formula, case, theory, result
third transition state for Si–N bond cleavage by aqueous H2PO4⁻ in the silicon nitride cluster model Si(NH2)2F-N(SiH3)2, "3 further explicit waters, etchant at 1 mol/L, associative path; at this point: Si-O forms and H transfer", ωB97M-V/SMD//B3LYP-D4, WBI of the Si–N bond to the leaving group 0.71; partial charge on the central Si from IAO population analysis 1.83 e; leaving N atom charge (IAO) -1.34 e; forming-bond Si–O Wiberg index 0.07
the fourth transition state in the aqueous cleavage of the Si-N bond of Si(OSi(OH)3)(OH)2-NHSiH3 (a cluster model of nitride with silica on it) by F⁻ with NH4⁺, "3 further explicit waters, etchant at 1 mol/L, its parts already together, associative path; at this point: Si-N breaks", ωB97M-V/SMD//B3LYP-D4, WBI of the Si–N bond to the leaving group 0.23; partial charge on the central Si from IAO population analysis 1.88 e; leaving N atom charge (IAO) -0.96 e
second transition state for H3PO4-assisted hydrolysis of the Si–N bond in the SiCN cluster model SiF3-N(CH3)SiH3 in aqueous solution, "3 further explicit waters, etchant at 1 mol/L, associative path; at this point: 2 H transfers", ωB97M-V/SMD//B3LYP-D4, WBI of the Si–N bond to the leaving group 0.65; partial charge on the central Si from IAO population analysis 1.97 e; leaving N atom charge (IAO) -0.94 e
the first intermediate in the aqueous cleavage of the Si-N bond of Si(OSi(OH)3)(OH)2-NHSiH3 (a cluster model of nitride with silica on it) by HO2⁻ (keeping its O-O bond), "3 further explicit waters, etchant at 1 mol/L, associative path; at this point: adduct", ωB97M-V/SMD//B3LYP-D4, WBI of the Si–N bond to the leaving group 0.74; partial charge on the central Si from IAO population analysis 1.82 e; leaving N atom charge (IAO) -1.19 e
"transition state 1 of Si-N bond cleavage in Si(OH)2F-NHSiH3, modelling silicon nitride, by HF with H3PO4 in water", "3 further explicit waters, etchant at 1 mol/L, its parts already together, associative path; at this point: Si-O forms", ωB97M-V/SMD//B3LYP-D4, WBI of the Si–N bond to the leaving group 0.56; partial charge on the central Si from IAO population analysis 1.94 e; leaving N atom charge (IAO) -0.94 e; forming-bond Si–O Wiberg index 0.16
Si(OH)3-NH2 cluster (model of Si3N4) at the intermediate of aqueous Si-N bond cleavage by the HF2⁻ anion, "2 further explicit waters, etchant at 1 mol/L, associative path; at this point: adduct", ωB97M-V/SMD//B3LYP-D4, WBI of the Si–N bond to the leaving group 0.45; partial charge on the central Si from IAO population analysis 1.91 e; leaving N atom charge (IAO) -0.79 e; Wiberg bond index (WBI) for the new Si-F bond 0.51
third intermediate in the aqueous cleavage of the Si-N bond of SiF3-N(SiH3)2 (a cluster model of silicon nitride) by water, "2 further explicit waters, in pure water, associative path; at this point: adduct", ωB97M-V/SMD//B3LYP-D4, WBI of the Si–N bond to the leaving group 0.73; partial charge on the central Si from IAO population analysis 1.96 e; leaving N atom charge (IAO) -1.33 e; Wiberg bond index (WBI) for the new Si-O bond 0.65
third TS of aqueous Si–N bond scission by H3PO4 in SiF3-NHSi(OH)3 (a molecular model of silicon nitride), "3 further explicit waters, etchant at 1 mol/L, associative path; at this point: Si-O forms", ωB97M-V/SMD//B3LYP-D4, WBI of the Si–N bond to the leaving group 0.47; partial charge on the central Si from IAO population analysis 2.01 e; leaving N atom charge (IAO) -0.97 e; forming-bond Si–O Wiberg index 0.04